First-principles data

transition-state theory on rev-vdW-DF2//r2SCAN+rVV10 (no better than guessing on published processes) gives the initial uptake of (cyclopentadienyl)trimethoxohafnium with no inhibitor on bare C54-TiSi2(001) surface relative to amorphous SiO2 (OH density 4.1 nm⁻²) (precursor at 10 Pa) (remark: this method missed its lab check on sticking probabilities; first steps on ideal surfaces, not a film's selectivity; one patch of a glass that a learned potential made; the slab has a lower form; this approach missed its lab check on selectivity; uptake on TiSi2(001) may be too high) a log10(rate on TiSi2(001) / rate on SiO2) at 150 °C of 0.0, a log10(rate on TiSi2(001) / rate on SiO2) at 250 °C of 0.3 and a log10(rate on TiSi2(001) / rate on SiO2) at 350 °C of 1.6.